According to HSE06@PBE, Ba1 F2 Hf1 O2 (space group R3m) (at 4.5 gigapascals) has a computed electronic band gap of 6.48 eV.